Q: What does hybrid DFT (HSE06) give for the Ca–vacancy complex (Ca_Hf–V_O) in monoclinic HfO₂ (O site in a shell of 3 Hf, mean radius 2.08 Å, charge states +1 and 0 with net moments of 1 μB and 0 μB respectively) (remark: one charge is never the lowest (negative U); from an extrapolated curve; such values missed their lab check)?
A: The reorganization energy in charge state +1, from the optimized geometry of charge state 0 is 1.02 eV and the Huang–Rhys factor for lattice relaxation after the charge-state change 0 → +1, evaluated in charge state +1 is 30.

Q: What does r2SCAN on HSE06 geometries give for the Li–O complex (Li_Ga–O_N) in wurtzite GaN (charge +1, spin 1, about C1 symmetry, nucleus: Ga with 4 N at 1.93 to 1.95 Å, 1.95 Å from the atom with the most spin, the highest in isotropic coupling's size of 3 such) (remark: the isotropic part lacks core polarization; in a test radical the isotropic part was over 25% off the all-electron value)?
A: The ⁶⁹Ga isotropic hyperfine coupling is -54.7 MHz and the b(⁶⁹Ga) (axial hf term, A∥ = a + 2b) is 1.41 MHz.

Task: estimate the binary-encounter-Bethe (BEB) theory on G0W0 levels//ωB97X-D3(BJ) result for gaseous HfOI (name: iodooxohafnium) (remark: not checked against measurements).
Answer: Maxwell-averaged electron ionisation rate coefficient ⟨σv⟩ at Te = 2 eV 8.3e-16 m³/s, Maxwell-averaged electron ionisation rate coefficient ⟨σv⟩ at Te = 3 eV 5.2e-15 m³/s, Maxwell-averaged electron ionisation rate coefficient ⟨σv⟩ at Te = 5 eV 2.7e-14 m³/s and Maxwell-averaged electron ionisation rate coefficient ⟨σv⟩ at Te = 10 eV 1.1e-13 m³/s

Q: What does DFT-PBEsol give for the band of the antisymmetric Mo-N stretch of NH bonded to two Mo and N (mixed with the skeletal bend at NH bonded to two Mo and N; Mo-N stretch of NH2 bonded to Mo and N; one mode per cell) at the reacting site after the step N2H4 → NHNH2* + H* (N2H4 dissociates at a bond to H) on Mo(110) (clean) (simulation cell of 1.1 nm²) (remark: the product may have lower forms)?
A: The mean internuclear distance r of the bonds taking part in the stretch is 2.181 angstrom.

Task: estimate the ωB97M-V//ωB97X-D3(BJ) result for the SbCl₂(thf)⁺ + Cl⁻ ion-pair channel in electron collisions with gas-phase SbCl₃(thf) (thf: tetrahydrofuran) (remark: not checked against measurements).
Answer: thermochemical threshold Eth(0 K) 6.24 eV

Q: What does PBEsol ΔSCF on r2SCAN+rVV10 geometries give for a C atom (bonded to 2 H, N and C) of intact adsorbed HNEtMe on Rh(111) (clean surface) (1.01 nm⁻² coverage) (remark: not checked against measurements)?
A: The core-level C 1s binding-energy shift (relative to C bonded to 2 H, N and C in gaseous HNEtMe, after adding the adsorbate-free surface's work function) is -0.48 eV.

Task: estimate the LAK on r2SCAN geometries result for a Ga atom (bonded to 4 O; 3.27 Å from the defect) at an O vacancy holding one H (charge -1; as H on metal; the missing O was bonded to 1 In, 1 Ga and 2 Zn; nearest metals Ga at 1.9 Å, Zn at 2.1 Å, In at 2.4 Å, Zn at 2.6 Å and In at 3.3 Å) in amorphous In-Ga-Zn oxide (In:Ga:Zn = 1:1:4) (remark: such values missed their lab check; a learned potential made the glass; it may ionize in a larger cell; metals trap two of the electrons, and in HSE06 such forms are almost never as stable as charge +1).
Answer: nuclear quadrupole coupling constant C_Q of ⁷¹Ga -13.6 MHz

Q: What does r2SCAN on HSE06 geometries give for the F–Fe complex (F_O–Fe_Ga) in beta-Ga₂O₃ (charge 0, spin 2, on the O site with 3 Ga at a mean 1.91 Å and the Ga site with 6 O at a mean 2.00 Å, about C1 symmetry, nucleus: O with 2 Ga at 1.81 to 1.82 Å and 1 Fe at 1.98 Å, 1.98 Å from the atom with the most spin) (remark: in a test radical the isotropic part was over 25% off the all-electron value)?
A: The isotropic part of the ¹⁷O hyperfine tensor is -15.4 MHz and the ¹⁷O anisotropic hfi parameter (A∥ − a)/2 is -1.11 MHz.

Task: estimate the r2SCAN + transition-state theory result for interstitial hydrogen in amorphous indium gallium zinc oxide (In:Ga:Zn = 1:2:1) (N = 171 atoms, sample 2) (remark: a learned potential made the glass; the activation energy is too high, to judge by measurements).
Answer: log10 of the Arrhenius prefactor of the diffusivity in cm²/s for charge +1 between 100 and 400 °C -1.9

Task: estimate the transition-state theory with Eckart tunneling on ωB97M-V//ωB97X-D3(BJ) result for the gas-phase protolysis Pt(acac)2 + H2O2 → Pt(acac)(OOH) + Hacac (Hacac: acetylacetone (enol), acac: acetylacetonate) (remark: this method missed its lab check on rates; in ωB97M-V at 300 °C it's limited by the products' separation, so only an upper bound; part of the path wasn't followed, so the barrier may be higher; a far lower saddle may exist; a second search found a slower path, over a saddle).
Answer: log10 k at 100 °C (high-pressure limit, k in cm³ molecule⁻¹ s⁻¹) -25.3, log10 k at 200 °C (high-pressure limit, k in cm³ molecule⁻¹ s⁻¹) -21.4, log10 k at 300 °C (high-pressure limit, k in cm³ molecule⁻¹ s⁻¹) -18.9 and log10 k at 400 °C (high-pressure limit, k in cm³ molecule⁻¹ s⁻¹) -17.4

Q: What does HSE06 ΔSCF give for an O atom (bonded to 1 Si at 1.61 Å and 1 Zr at 1.97 Å with an angle of 125°; 5.1 Å from the defect's centre; 2.2 Å into the amorphous SiO2 from the SiO2/Hf0.5Zr0.5O2 interface nearest the channel's lower face) at interstitial H (charge -1; 1.8 Å into the amorphous SiO2 from the SiO2/Hf0.5Zr0.5O2 interface nearest the channel's lower face) in a stack of Hf₀.₅Zr₀.₅O₂/SiO₂ (IL)/Si(001) (remark: atoms' shifts narrowly missed their lab check; one small model of the interface)?
A: The O 1s core-electron binding energy (CEBE) minus its mean inside the amorphous SiO₂ on the channel's top face without the defect is -1.86 eV.

Task: estimate the r2SCAN+rVV10 result for P in Cmce, No. 64 (black-P-type (axes a < c < b), uniaxial tensile stress along [010]).
Answer: lateral strain in the [100] direction at 1% elongation 0.0 %, lateral strain in the [100] direction at 2.5% elongation -0.1 % and lateral strain in the [100] direction at 5% elongation -0.2 %

Q: What does CCSD(T) with measured sublimation enthalpies give for the reaction Ir(CH2CHCH2)(CO)3(g) + 1/2 O3(g) → Ir(s) + CH2CCH2(g) + 3 CO(g) + 1/2 O2(g) + 1/2 H2O(g)?
A: The 298 K reaction enthalpy is 0.50 eV.

Task: estimate the LDA on r2SCAN+rVV10 geometries result for the TiN/AlN/TiN stack in short circuit ((0001)-oriented wurtzite film, Ti-terminated (111) electrodes) (8 cation planes thick, rock-salt TiN strained to fit the film, abrupt single-domain model, with 2/3 N added for each outermost cation at its top interface) (remark: not checked against measurements; an electrode reconstructed; such voltages were far off in lab checks, mostly with the wrong sign).
Answer: built-in voltage (ΦBn,top − ΦBn,bottom)/q at D = 0 0.67 V

Task: estimate the rev-vdW-DF2 result for the band of the Ge-H stretch of GeH bonded to three Ge (the higher in wavenumber of 2 such; 2 modes per cell) at the reacting site after the step Ge-H* + SiMe3(NMe2) → Ge-SiMe3* + HNMe2 on hydrogen-terminated germanium (111) with one hydrogen atom on every surface atom (simulation cell of 1.2 nm²) (remark: not checked against measurements; the product may have lower forms).
Answer: infrared intensity I⊥ (per cell, field perpendicular to the surface plane) 39 km/mol

Task: estimate the PBEsol ΔSCF on HSE06 geometries result for an O atom (bonded to 3 Al at 1.79 to 1.86 Å; 2.7 Å from the defect's centre; 1.2 Å into the amorphous Al2O3 from the interface) at an O vacancy (charge 0; 1.1 Å into the amorphous In3GaZn2O8 from the interface) in a stack of amorphous Al2O3 on amorphous In3GaZn2O8 (remark: atoms' shifts narrowly missed their lab check; one small model of the interface; includes a wider rearrangement of the stack; atoms move off their sites).
Answer: O 1s core-level shift with respect to the mean binding energy in the interior of a-Al₂O₃ without the defect 0.44 eV, initial-state (IS) core-level shift ΔEIS of O 1s, with the mean binding energy inside the defect-free amorphous Al₂O₃ taken as zero 0.63 eV and O 1s final-state shift, referenced to the mean peak position in the interior of the pristine amorphous Al₂O₃ -0.19 eV

Q: What does optB88-vdW on rev-vdW-DF2 geometries give for an ordered monolayer of the phosphonic acid C12H11O3P (R-PO(OH)2 → RPO3H* + ½ H2, R = biphenyl-4-yl) on unmodified aluminum (111) (3.63 molecules/nm², 1 per cell) (remark: not checked against measurements; noisy by about 0.05 eV)?
A: The φ (uncoated substrate) is 4.23 eV.

Task: estimate the one-shot HSE06 on r2SCAN+rVV10 orbitals and geometries result for a freestanding Hf₀.₅Zr₀.₅O₂ membrane with (111) faces and 6 cation layers, derived from the polar oIII polymorph (Pca2_1) (c as polar axis, alternating Hf and Zr planes, 1×2 cell, positive face terminated by 2 OH⁻ and negative face by 2 H⁺, 2 La for Hf with 1 O vacancy per cell of 91 Å², dopants in the outermost cation layer on the negative side) (remark: not checked against measurements; includes a lasting rearrangement of the host).
Answer: solution energy (hexagonal La₂O₃ consumed, monoclinic HfO₂ formed) -1.121 eV per La

Task: estimate the r2SCAN+rVV10 result for a single Ga adatom on Pt(100).
Answer: energy change when the adatom swaps with a surface atom 0.579 eV

Task: estimate the RPBE at r2SCAN's lattice result for C on Al's site next to Ge on Al's site in alpha-Al2O3 in R-3c (charge 0, C3 symmetry, local vibrational mode: the only one) (remark: its lab check passed, but had no case like this).
Answer: mode frequency (harmonic) 949 cm^-1

Task: estimate the LAK on r2SCAN geometries result for an In atom (bonded to 6 O; 3.47 Å from the defect) at an O vacancy holding one H (charge -1; as H on metal; the missing O was bonded to 1 In and 2 Ga; nearest metals Ga at 2.0 Å, Ga at 2.2 Å, In at 2.3 Å, In at 2.8 Å and In at 3.5 Å) in amorphous oxide of In and Ga in the atomic ratio 1:1 (remark: such values missed their lab check, which had only other elements; a learned potential made the glass; metals trap two of the electrons, and in HSE06 such forms are almost never as stable as charge +1; includes a lasting rearrangement of the glass).
Answer: ¹¹⁵In quadrupolar coupling constant C_Q -219 MHz

Task: estimate the HSE06+D3(BJ) result for an S vacancy near the interface between amorphous SiO₂ and monolayer MoS₂, SiO₂ on top (in monolayer MoS₂, 1.5 Å from interface 1, coordinated by 3 Mo) (remark: one site in one model; one charge is only metastable; this method missed its lab check).
Answer: ε(+1/0) − E_VBM (monolayer MoS₂) -0.06 eV, adiabatic (+1/0) trap level below the monolayer MoS₂ conduction band 2.18 eV, defect level (+1/0) above EV of a-SiO₂ 2.64 eV and (+1/0) charge transition level below the CBM of amorphous SiO₂ 4.83 eV

Task: estimate the ωB97M-V//ωB97X-D3(BJ) result for the gas-phase dissociation GaMe2(SMe)⁺ → GaMe2 + SMe⁺ (rearranged) (remark: not checked against measurements).
Answer: D(0 K) 3.06 eV

Q: What does r2SCAN ΔSCF on r2SCAN+rVV10 geometries give for a C atom (in C5O5W; bonded to O and W; C-O 1.15 Å, C-W 1.96 Å) of the adsorbed product of the step W(CO)6 → W(CO)5* + CO on (101) face of alpha-cristobalite SiO₂ carrying 4.9 hydroxyls per square nanometre as single silanols (0.61 nm⁻² coverage) (remark: its lab check passed, but had no case like this; the product may have lower forms)?
A: The C 1s core ionization energy (relative to the vacuum level of the surface with no adsorbate, calibrated using one experimental peak) is 291.77 eV.